Simulation summary

According to DFT (PBEsol), CaMgO4 in No. 14 has a formation energy of -1.91 eV/atom. According to DFT-LDA, ordered PbTe0.5S0.5 in No. 123 has a volume of 28.9 Å³/atom. According to SevenNet-l3i5+D3(BJ) (machine-learned potential), RbK2B2Ta3O12 in Amm2 has a bulk modulus of 155 GPa. At the DFT (PBE) level, the (100) surface of NbPSe in No. 71 (8.6-Å-thick slab) shows a density of states within about 0.2 eV of the Fermi level of 0.520 states/eV per atom. At the DFT (PBE) level, the (11-20) surface of TlVC2 in No. 160 (7.0-Å-thick slab) shows a mean distance to the nearest neighbour of 1.876 Å, a distance between the film's outermost nuclei of 6.741 Å and a shortest distance between two atoms of 1.334 Å. At the DFT (PBEsol) level, a (10-10) surface slab of zirconium (thickness ≈ 11 Å, Nb substituted for the outermost Zr) shows a work function of 4.29 eV. According to DFT (PBEsol), Suzuki-type Li6VCl8 has a largest spin moment on one atom of 2.479 μB. At the DFT (PBEsol) level, the point defect Cd_In in indium arsenide in No. 166 (1-in-16 doping, with +0.8% equibiaxial strain parallel to (111)) shows a lattice constant a of 4.030 Å, a lattice constant c of 9.648 Å, a mean distance from the doped site to its 6 nearest neighbours of 2.839 Å and a change in volume per atom of -0.385 %. According to DFT (PBE), the (11-20) surface of MgCd2SeTe2 in No. 156 (6.8-Å-thick slab) has a mean distance to the nearest neighbour of 2.698 Å, a distance between the film's outermost nuclei of 5.122 Å and a shortest distance between two atoms of 2.543 Å. According to PET-MAD-S 1.6 (machine-learned potential), the (001) surface of Ta2MoSi6 in No. 21 (19.6-Å-thick slab) has a surface energy of 2.32 J/m2. According to DFT (PBE), the (11-20) surface of CoNiSi4 in No. 166 (5.7-Å-thick slab) has a density of states within about 0.2 eV of the Fermi level of 0.599 states/eV per atom. At the PBE+D3 level, a neutral O vacancy (next to 1 Al, 2 Ga and 3 Li) in Li3GaAl2O6 in C2/m (36-atom cell, from the pure elements) (remark: doubtful: it includes the strain energy of another functional's geometry) shows a formation energy of 5.42 eV. According to DFT (PBE), the (100) surface of ordered Cd0.4Zn0.6Se0.8Te0.2 in No. 44 (6.3-Å-thick slab) has a mean distance to the nearest neighbour of 2.529 Å, a distance between the film's outermost nuclei of 4.942 Å and a shortest distance between two atoms of 2.444 Å. According to MEAM (force field), the (110) surface of MnFe2Co in P4mm (5.9 Å film) has a surface energy of 2.05 J/m2. At the PBE+D3 level, the (010) surface of Sr2PbO4-type cadmium stannate (15.2-Å-thick slab) shows a calculated band gap of 0.49 eV. Experiment gives ZrB2 (AlB2 type, P6/mmm) a density of 6.17 g/cm³. At the DFT (PBE) level, zirconium diboride in No. 65 shows a lattice constant a of 3.167 Å, a lattice constant b of 5.488 Å, a density of 6.099 g/cm³, a mean distance to the nearest neighbour of 2.067 Å and a mean distance from Zr to its 12 nearest neighbours of 2.544 Å. At the DFT (PBEsol) level, the (001) surface of Ti2Pd3 in No. 63 (6.8-Å-thick slab) shows a mean distance to the nearest neighbour of 2.569 Å, a distance between the film's outermost nuclei of 4.530 Å and a shortest distance between two atoms of 2.548 Å. Experimentally, MgO (Fm-3m) has a shear modulus of 128 GPa, a Young's modulus of 300 GPa (rock-salt), a C11 of 294 GPa (periclase, single crystal, 298 K, adiabatic), a C12 of 93 GPa (cubic), a C44 of 160 GPa and a Poisson's ratio of 0.182 (rock salt, 298 K, Hill average of single-crystal elastic constants, ultrasonic pulse). At the PET-MAD-S 1.6 (machine-learned potential) level, magnesium oxide shows a shear modulus (Hill average) of 137.0 GPa, a Young's modulus (Hill average) of 320.9 GPa, an elastic constant C11 of 310.5 GPa, an elastic constant C12 of 88.61 GPa, an elastic constant C44 of 157.8 GPa and a Poisson's ratio (Hill average) of 0.171. According to DFT-LDA, the (11-20) surface of In2AlP2As in P3m1 (6.1 Å film) has an electron affinity of 4.98 eV. According to DFT (PBEsol), the (100) surface of ordered Si0.5Ge0.5 in No. 119 (hydrogen-terminated film, 3.9 Å thick) has an electron affinity of 3.02 eV. At the MACE-MPA-0 (machine-learned potential) level, MnVO4 in No. 14 shows a lowest optical phonon at the zone centre (negative if imaginary) of -189.1 cm⁻¹. At the DFT (PBEsol) level, the point defect Zn_As⁰ (next to 1 Na, 2 Sc and 4 Zn) in NaScZn4As4 in No. 2 (cell size N_atoms = 30) shows a mean outward shift of the defect site's first shell of neighbours of -0.027 Å and a largest shift of a host atom of 0.161 Å. According to DFT (PBE), the (110) surface of Li2ClBr in P4/mmm (21.4 Å film) has a surface energy of 0.08 J/m2. According to PBE+D3(BJ), a nanosheet of 2H-WSSe in No. 186 (1L) (remark: doubtful) has an electron affinity of 3.97 eV.